Calculated properties

formula, symmetry, system, functional, result, lab value
AlFe₄B₄, Immm, -, DFT-r2SCAN, maximum local moment m_max 2.01 μB; saturation magnetization 1.03 T; Fermi-level spin polarization magnitude 40 %; energy gain of the FM state over the most stable alternative spin configuration 34 meV per magnetic atom, -
CdHg₂SeS₂, Cmc2₁, -, HSE06+D3, calculated Eg 0.9 eV, -
Sc₈HTe₁₂, C2, without spin polarization, r2SCAN+rVV10, atomic volume 28 A^3/atom, -
InPt₄Ce, F4̄3m, -, DFT-r2SCAN, mass density 15.53 g/cm³; cohesive energy (E_coh) 5.72 eV/atom; electronic density of states at the Fermi level N(EF) 0.75 per eV per atom, -
AuScO2, R-3m, -, DFT-r2SCAN, E_f -2.4 eV/atom, -
HfTa2C3, C2/m, (131) surface, DFT-r2SCAN, surface energy 1.8 J/m^2, -
MgCa₂Li₄Si₂N₆, C2/m, -, HSEsol, calculated minimum direct band gap 4.57 eV; mass density 2.89 g/cm³; formation energy with respect to competing phases -14 meV/atom, -
In₂Tl₂SiS₆, I4/mcm, (100) slab, r2SCAN+rVV10, ionization energy 6.0 eV, -
GaPbSr₅N₃, Pnma, -, r2SCAN+rVV10, magnetic moment per atom 0.0 μ_B/atom, -
SnIr₂TaZrSb, P4̄m2, (112) slab, DFT-PBEsol, surface energy 2.0 J/m^2, -
Cd₂Ca₆As₂S₅, R3̄m, -, "an optimally tuned hybrid (PBE-based, with a spin-orbit correction)", calculated lowest direct band gap minus fundamental band gap from the optimally tuned hybrid 0.58 eV, -
Au₉MgK₂, Pmna, -, DFT-r2SCAN, magnetic moment per atom 0.0 μ_B/atom, -
ScYSb, P4/nmm, -, r2SCAN+rVV10, atomic volume 25 A^3/atom, -
LiRhCdSn, P63mc, -, r2SCAN+rVV10, G-modulus 35 GPa; modulus of elasticity in tension 93 GPa, -
TaNaTeO₆, P312, -, DFT-HSE06, calculated minimum direct band gap 4.42 eV; calculated Eg^SOC 4.13 eV; mass density 5.70 g/cm³; formation energy with respect to competing phases 20 meV/atom, -
ScNa₃Cl₆, P2₁/c, -, DFT-HSE06, calculated Eg 5.6 eV, -
Ir₃Ge₂, Cmcm, -, DFT-r2SCAN, atomic volume 15 A^3/atom, -
Ta₄Ni₉Li₁₀O₂₄, P1, -, DFT-r2SCAN, maximum local moment m_max 1.62 μB; saturation magnetization 0.05 T; energy gain of the FM state over the most stable alternative spin configuration -62 meV per magnetic atom, -
Ti2TcAl, P4/mmm, -, DFT-r2SCAN, E_f -0.6 eV/atom, -
Na4Lu3In(P2S6)4, R3, -, DD-r2SCANH with spin-orbit coupling, calculated Eg 4.1 eV, -
SrTl₄Te₃, I4/mcm, -, r2SCAN+rVV10, compression modulus 31 GPa, -
Li₃NaRb₄O₄, Cm, (010) slab, r2SCAN+rVV10, E_vac − E_VBM (semilocal DFT) 1.52 eV; electron affinity (semilocal DFT) -1.24 eV, -
9R-Si, -, -, DFT-r2SCAN, compression modulus 97 GPa, Si (Fd-3m): bulk modulus = 98 GPa (isothermal)
anti-K2NiF4-type Ca₄P₂O, -, -, DFT-r2SCAN, mass density 2.61 g/cm³; formation energy with respect to competing phases -34 meV/atom; cohesive energy (E_coh) 4.47 eV/atom, -
D022 Ga₃Nb, -, (001) slab, DFT-r2SCAN, surface energy 1.5 J/m^2, -
TbScBr3, Pbam, -, r2SCAN+rVV10, mass density 4.63 g/cm³; formation energy with respect to competing phases 30 meV/atom, -
BiLiSe₂, R3̄m, -, r2SCAN+rVV10, magnetic moment per atom 0.0 μ_B/atom, -
MgScInS4, P2/c, (001) surface, r2SCAN+rVV10, ionization energy 6.1 eV, -
Ti₁₅BaC₁₂O₆, C2/m, -, DFT-r2SCAN, magnetic moment per atom 0.0 μ_B/atom, -
Sr₂RaGe₂Si₂Se, I4cm, -, r2SCAN+rVV10, G-modulus 25 GPa; modulus of elasticity in tension 63 GPa, -
La₂KTe₃, Immm, (130) slab, r2SCAN+rVV10, electron work function 2.8 eV, -
Pd₅Ni, P4/mmm, (102) slab, DFT-r2SCAN, surface energy 1.8 J/m^2, -